Calculated properties

formula & symmetry & case & method & result \\
\hline
B-type scandium(III) oxide & - & Se atom occupying an O lattice site (site 3 of 5), 1 in 27 & hybrid DFT (HSE06) & lattice constant a 13.39 Å; lattice constant b 3.208 Å; lattice constant c 8.083 Å; mean distance from the doped site to its 4 nearest neighbours 2.509 Å; change in volume per atom 3.354 % \\
AlLa₃BeS₇ & #173 & - & DFT (r2SCAN) & lattice constant a 10.20 Å; lattice constant c 5.987 Å \\